- amorphous ZrF4, reaction Zr(TMEDA)* + 4 F* → Zr vacancy + ZrF4(TMEDA)(g) (TMEDA = tetramethylethylenediamine) at a top Zr atom (originally bonded to 6 F), 1.39 nm² cell: ωB97M-V//r2SCAN+rVV10 (remark: not checked against measurements; one site of one small amorphous model) energy cost of releasing the etch product from the surface into the gas phase 3.60 eV
- the reaction Ru(chd)(CO)3(g) + 2 O2(g) → Ru(s) + C6H6(g) + 3 CO2(g) + H2O(g), chd: 1,3-cyclohexadiene: ωB97M-V with measured sublimation enthalpies (remark: this method missed its lab check) ΔH(298 K) of reaction -10.11 eV
- breaking of the Si–O bond (Si(OH)2-O in ring Si(OH)2O(SiH2O)3, cluster model of SiO2) by the H2F3⁻ anion in aqueous solution, 3 additional explicit water molecules, 1 M etchant, associative mechanism: PBE0-D3(BJ)/SMD//B3LYP-D4 (remark: this method missed its lab check) ΔGRC relative to isolated reactants (T = 25 °C) 12.5 kJ mol⁻¹, Gibbs free energy of the first transition state (Si-F bond formation and H transfer) relative to the separated reactants at 25 °C 47.2 kJ mol⁻¹, free energy ΔG of the reaction intermediate referenced to infinitely separated reactants (adduct, 25 °C) 38.5 kJ mol⁻¹, Gibbs free energy of TS2 (Si–O bond cleavage with H transfer) relative to the separated reactants at 25 °C 43.4 kJ mol⁻¹, G(product complex) − G(separated reactants) at 25 °C 2.9 kJ mol⁻¹
- 4H-SiC [P63mc], B on Si's site next to Mg on Si's site, 4H polytype, charge -2, spin 1/2, on the quasi-cubic site of Si and the quasi-cubic site of Si, about C1 symmetry, nucleus: C with 1 B at 1.67 Å, 2 Si at 1.87 to 1.88 Å and 1 Mg at 2.20 Å, with the most spin: r2SCAN on HSE06 geometries net spin within the atom's Voronoi cell 0.567 electrons
- amorphous In-Ga oxide (In:Ga = 2:1), In atom (bonded to 6 O; 3.84 Å from the defect) at interstitial H (charge +1; as a hydroxyl; nearest metals Ga at 2.2 Å, Ga at 2.5 Å, In at 2.7 Å, In at 2.8 Å and Ga at 2.8 Å): HSE06 on r2SCAN geometries (remark: such values missed their lab check, which had only other elements; a learned potential made the glass) C_Q(¹¹⁵In) 202 MHz
- Si–Si bond scission by HF2⁻ in water for the silicon model cluster Si(SiH3)(OH)2–SiH3, no explicit water beyond the model, etchant concentration 1 mol·L⁻¹, associative mechanism: ωB97M-V/C-PCM//B3LYP-D4 (remark: this method missed its lab check; with so few waters the separated reactants lie too high, so the etchant seems too reactive) ΔGRC relative to isolated reactants (T = 25 °C) -3.6 kJ mol⁻¹, free energy of the Si–F bond-forming transition state TS1 relative to the isolated reactants at 25 °C 26.9 kJ mol⁻¹, free energy ΔG of the reaction intermediate referenced to infinitely separated reactants (adduct, 25 °C) 11.7 kJ mol⁻¹, Gibbs energy at 25 °C of the second activated complex (Si–Si bond scission and 2 hydrogen transfers) taking the separated reactants as zero 26.4 kJ mol⁻¹, G(product complex) − G(separated reactants) at 25 °C -135.8 kJ mol⁻¹
- the reaction N2H4* → 2 NH2* on Rh(211) precovered with 1.7 hfac per nm², 1.78 nm² cell, hfac: hexafluoroacetylacetonate: RPBE//rev-vdW-DF2 (remark: the layer has a lower arrangement that the search missed; the search may have missed a lower arrangement of the layer; any barrier to entering the layer is left out) TS energy vs. gas-phase reactant -0.97 eV
- the reaction Co(CO)4(g) + 6 SiH2Cl2(g) → CoSi2(s) + 4 SiHCl3(g) + 4 CO(g) + 4 H2(g): ωB97M-V with measured sublimation enthalpies and rev-vdW-DF2's formation energy of the solid (remark: this method missed its lab check) ΔH(298 K) of reaction -1.85 eV
- amorphous In-Ga-Zn oxide (In:Ga:Zn = 3:2:1), O atom (bonded to 3 In and 1 Ga; 3.97 Å from the defect) at interstitial H (charge -1; as a hydroxyl; nearest metals In at 2.6 Å, Zn at 2.6 Å, In at 2.7 Å, Ga at 2.8 Å and Ga at 3.0 Å): r2SCAN (remark: such values missed their lab check; a learned potential made the glass; it may ionize in a larger cell; metals trap two of the electrons, and in HSE06 such forms are almost never as stable as charge +1) nuclear quadrupole coupling constant C_Q of ¹⁷O 1.71 MHz, electric-field-gradient (EFG) asymmetry η 0.41
- clean (110) facet of rutile-structured SnO2, reaction Sn* + 2 Zn(CH3)2(g) → [2 Zn in Sn's place]* + Sn(CH3)4(g) at a top Sn atom (originally bonded to 5 O), lateral cell area of 1.29 nm²: rev-vdW-DF2//r2SCAN+rVV10 (remark: not checked against measurements; sensitive to the slab's thickness) conversion reaction energy -1.28 eV
- ditantalum nitride [P-3m1, no. 164], free-standing 1.17 nm thick (01-11) film, [11-2-3] transport at 300 K, 15 atomic layers, two Ta-terminated surfaces with an as-cut outer Ta–N interlayer distance of 0.18 Å: PBEsol + non-self-consistent spin-orbit coupling on rescaled r2SCAN geometries (remark: not checked against measurements) width-normalized ballistic conductance 7.60 G₀/nm, area-normalized ballistic conductance 0.505 ×10¹⁵ S/m², conductance per unit cross section relative to bulk in the ballistic limit 0.629, CRTA conductivity divided by the bulk value at identical τ 0.334
- wurtzite ZnO [P63mc], Cu on Zn's site next to interstitial Li, charge 0, atom: O with 1 Cu at 1.85 Å, 3 Zn at 1.99 to 2.02 Å and 1 Li at 2.17 Å, 1.8 Å from the defect: r2SCAN ground-state q_Bader(O) -1.25 e, change in O Bader charge relative to the perfect crystal 0.02 e
- a 5-atom Nb cluster on bare ZrN(100), unreacted with the surface: PBEsol (remark: the same calculation in r2SCAN+rVV10 missed its lab check) flat-lying to heaped or upright conversion energy 0.08 eV
- CdTe (F-43m) with As replacing 1.56% of the Te atoms (2.3×10²⁰ cm⁻³), neutral dopant repeated periodically, cell clamped at the dopant-free r2SCAN+rVV10 lattice, SO coupling ignored: r2SCAN (remark: not checked against measurements) shift of the lowest VBM sublevel (doped − undoped) -0.255 eV, Bloch spectral weight of the lowest level of the split VBM 8 %, doping-induced shift of the second-lowest VBM-derived level 0.053 eV, spectral weight carried by the second-lowest component of the split valence band maximum 91 %
- interstitial O near the interface of amorphous La2O3 on amorphous SiO2, 5.3 Å into the amorphous La2O3 from interface 1, bonded to 3 La + 1 O at charge +2, bonded to 4 La at charge -2: TASK (remark: one site in one model; a metastable level in HSE06; includes a wider rearrangement of the stack; the same calculation in HSE06 missed its lab check) defect level (0/-1) above EV of a-La2O3 1.07 eV
- BP (F-43m) with C on 6.25% of the B sites (2.7×10²¹ cm⁻³), periodic array of neutral dopants, at the undoped r2SCAN lattice, no spin-orbit coupling: TASK on r2SCAN geometries (remark: not checked against measurements) change in energy on doping of the lowest level arising from the conduction band edge splitting -0.262 eV, fraction of conduction-band-edge spectral weight in the lowest of the split levels 88 %, change in energy on doping of the second-lowest level arising from the conduction band edge splitting 0.646 eV, spectral weight of the second-lowest sublevel of the split CBM 10 %
- bixbyite indium oxide, substitutional silver impurity at the indium site (AgIn), charge +1, spin 1/2, on the In site with 6 O at a mean 2.18 Å, about Ci symmetry, nucleus: In with 6 O at 2.13 to 2.22 Å, 3.87 Å from the atom with the most spin, mean of 2 alike: DD-PBE0 on HSE06 geometries (remark: the isotropic part lacks core polarization) isotropic part of the ¹¹⁵In hyperfine interaction -54.2 MHz, axial component of the ¹¹⁵In hyperfine tensor, (A∥ − a_iso)/2 2.20 MHz
- wurtzite GaN [P63mc], F on N's site next to Fe on Ga's site, charge +1, Cs symmetry: PBEsol at r2SCAN's lattice average distance between the defect F atom and 3 neighboring Ga atoms 2.091 angstrom
- gaseous SnF(hmds), name: (bis(trimethylsilyl)amido)fluorotin: r2SCAN-D4//ωB97X-D3(BJ) (remark: not checked against measurements) vertical IP 8.36 eV, IE_ad 7.79 eV, vertical first electron affinity 0.77 eV, AEA 1.14 eV, VDE (anion) 1.50 eV
- amorphous Al2O3 with 7.2 OH per nm², C atom (bonded to 3 H and Si; one of 3 alike) of intact adsorbed SiMe3(OMe), coverage 0.90 per nm²: PBEsol ΔSCF on r2SCAN+rVV10 geometries (remark: not checked against measurements; one small patch, and a learned potential made the glass; the surface is metastable, as it has a lower form) shift of the C 1s binding energy relative to C bonded to 3 H and Si in gaseous SiMe3(OMe) -0.03 eV
- (001)Si/HfO2 structure, Si atom (bonded to 1 Cl at 2.14 Å and 3 Si at 2.31 to 2.41 Å; bonded to the added Cl; 1.0 Å into the Si from the interface) at a Si dangling bond (backed by three Si) with added Cl (charge 0; at the interface) in a stack: PBEsol ΔSCF on HSE06 geometries (remark: atoms' shifts narrowly missed their lab check; one small model of the interface; the frozen core made Si's shifts 12% too large in test molecules) Si 2p CLS vs. the average BE inside defect-free Si 0.62 eV, initial-state contribution to the Si 2p core-level shift relative to the mean line position inside the defect-free Si 0.48 eV, total minus initial-state Si 2p binding energy shift, both relative to the interior average of the defect-free Si 0.14 eV
- Si(100)-(2×1):H with one H on each dimer atom, etch step F(g) → F (on its neighbour Si), with the surface's Si-Si parted (the first reaction of F• near the Si-Si back bond of (*Si)2(*SiH)SiF), lateral cell area of 1.18 nm²: HSE06-D3(BJ)//r2SCAN+rVV10 with a CCSD(T) cluster correction (remark: not checked against measurements; its electronic state is in doubt) product energy with respect to the separated reactants -3.12 eV
- CH3Cl adsorbed on Hf/N-terminated HfN(100): detailed balance with unit sticking on r2SCAN+rVV10//rev-vdW-DF2 (remark: the same calculation in rev-vdW-DF2 missed its lab check on binding energies) log10 k_des (s⁻¹) at 200 °C 8.1, log10 k_des (s⁻¹) at 300 °C 9.2, log10 k_des (s⁻¹) at 400 °C 10.0
- amorphous oxide with a metal composition of In:Ga:Zn = 2:1:3, O atom (bonded to 1 In and 2 Zn at 1.88 to 2.14 Å), pristine structure from quench run 3: r2SCAN (remark: such values missed their lab check; a learned potential made the glass) nuclear quadrupole coupling constant C_Q of ¹⁷O 4.46 MHz, electric-field-gradient (EFG) asymmetry η 0.43
- copper [Fm-3m, no. 225], solute Co on the (111) surface, substitutional Co in the topmost Cu layer at the base of a close-packed step (type B, triangular microfacet), Co–Co spacing 7.6 Å along the step, unreconstructed vicinal (332) with 11.7 Å terraces: PBEsol (remark: converged only to about 0.04 eV) work function minus that of the bare surface 0.07 eV
- hydroxylated (0001) slab of hexagonal La2O3 (OH coverage: 10.0 nm⁻²), C atom (in CH4AlO; bonded to 3 H and Al) of the adsorbed product of the step O-AlMe2* + H2O → O-AlMe(OH)* + CH4 (earlier: AlMe3 monomer binds at O-H and loses Me as CH4), θ = 0.83 nm⁻²: PBEsol ΔSCF on r2SCAN+rVV10 geometries (remark: its lab check passed, but had no case like this; one of several forms of this termination; the surface is metastable, as it has a lower form; the product may have lower forms; a little less sure, as it converged slowly) binding energy Eb of the carbon 1s level with respect to the vacuum level of the surface without adsorbates (calibrated to one measured line) 287.85 eV
- amorphous indium-zinc oxide (5:1 In:Zn), O atom (bonded to 3 In and 1 Zn at 1.90 to 2.22 Å), pristine structure from quench run 6: r2SCAN (remark: such values missed their lab check; a learned potential made the glass) nuclear quadrupole coupling constant C_Q of ¹⁷O -2.37 MHz, electric-field-gradient (EFG) asymmetry η 0.01
- α-Ga2O3 (R-3c) doped with Si on 6.25% of the Ga sites (2.6×10²¹ cm⁻³), periodically repeated neutral dopants, lattice constants fixed at the undoped r2SCAN values, no SOC: LAK on r2SCAN geometries (remark: not checked against measurements) ratio of free-electron concentration to dopant concentration 1
- the gas-phase dissociative ionization e⁻ + MoCpH(CO) → MoCpH + CO⁺ + 2 e⁻: CCSD(T)//ωB97X-D3(BJ) (remark: not checked against measurements; some of this molecule's thresholds have a large triples correction; a ground state's spin is unsure) thermochemical threshold Eth(0 K) 15.85 eV
- bare Mo(110), C atom (in C6H18N3Ti; bonded to 3 H and N; C-N 1.44 Å) of the adsorbed product of the step Ti(NMe2)4 → Ti(NMe2)3* + NMe2*, coverage 0.89 per nm²: RPBE ΔSCF on r2SCAN+rVV10 geometries (remark: not checked against measurements; the product may have lower forms; the hole is probably overscreened in this small cell) core-level C 1s binding-energy shift (relative to C bonded to 3 H and N in gaseous Ti(NMe2)4, a mean over 8 such atoms, after adding the adsorbate-free surface's work function) -0.67 eV
- quartz (silica) [P3221, no. 154], magnesium-gallium pair (MgSi–GaSi), energetically preferred configuration in each charge state: HSE06 (remark: depends on the cell's size; not checked against measurements) charge-state -1 relaxation volume, Fermi level pinned to the valence band edge 36.2 Å3, defect relaxation volume in charge state -1 at EF = E_CBM 19.3 Å3, ∂E^f/∂ε_biax, (001) plane, tensile ε > 0, q = -1, EF = VBM -197 meV/%, dE_f/dε for uniaxial stress ∥ [100] (ε > 0 in tension, q = -1, EF = E_VBM, min. over orientations) -124 meV/%, formation energy change per unit tensile strain under [100] uniaxial stress, highest value over orientations, q = -1, EF at the valence band maximum -40 meV/%
- interstitial H in amorphous In-Al-Zn-O with an In:Al:Zn atomic ratio of 3:1:2, charge -1, H coordinated by 2 In (1.75 Å, 1.98 Å), nearest-neighbour O of H at 2.43 Å: r2SCAN (remark: a learned potential made the glass; this method's wavenumbers just missed their lab check) harmonic ν_max of H 1811 cm^-1, Bader charge of the hydrogen atom -0.42 e